DFT results

We ran optB86b-vdW+U+SOC on praseodymium silver antimonide (PrAgSb2) in P4/nmm and found that its magnetic moment is 0.49 μ_B/atom.
We ran PBEsol on the SmSF (100) surface in P4/nmm (7.7 Å thick film) and found that its magnetic moment is 1.67 μ_B/atom.
When magnesium vanadium oxide (MgV2O5) in Cmcm is calculated with Hartree-Fock, the magnetic moment is 0.25 μ_B/atom.
We ran vdW-DF2 on the (100) surface of Fe2PtNi in I-4m2 (5.5 Å film) and found that its magnetic moment is 1.73 μ_B/atom.
When the (100) surface of Mn2FeCo in I-4m2 (5.2 Å film) is calculated with PBEsol (remark: doubtful), the magnetic moment is 1.43 μ_B/atom.
When the (100) surface of Gd2BiO2 in I4/mmm (7.7 Å film) is calculated with HSE06, the magnetic moment is 2.82 μ_B/atom.
When terbium aluminum silicide (TbAl2Si2) in P-3m1 is calculated with HSE06 (remark: doubtful: the run may have ended in a false, metastable or unconverged electronic or spin state), the magnetic moment is 1.16 μ_B/atom.
When the (100) surface of Mn3Si in Pmmn (4.1 Å film) is calculated with r²SCAN, the magnetic moment is 2.22 μ_B/atom.
We ran r2SCAN+rVV10 on the (010) face of manganese zirconium tungsten oxide (Mn2ZrWO8) in Cmmm (7.0 Å thick film) (remark: not the ground state) and found that its magnetic moment is 0.67 μ_B/atom.
We ran PBEsol on Fe8Al3 intermetallic in R-3m and found that its magnetic moment is 1.44 μ_B/atom.
When FePtCu2 intermetallic in I-4m2 is calculated with HSE06, the magnetic moment is 0.93 μ_B/atom.
We ran LDA on Np2Pt2In intermetallic in P4/mbm and found that its magnetic moment is 1.40 μ_B/atom.
We ran r²SCAN on the (10-10) face of ScCo2 intermetallic in P6_3/mmc (8.2 Å thick film) and found that its magnetic moment is 0.89 μ_B/atom.
When the EuFCl (100) surface in P4/nmm (8.0 Å thick film) is calculated with PBEsol, the magnetic moment is 2.33 μ_B/atom.
We ran PBEsol on MnAu5Al intermetallic in P4/mmm and found that its magnetic moment is 0.65 μ_B/atom.
We ran rVV10 on sodium lithium rhenium iodide (NaLiReI6) in P312 (remark: not the ground state) and found that its magnetic moment is 0.33 μ_B/atom.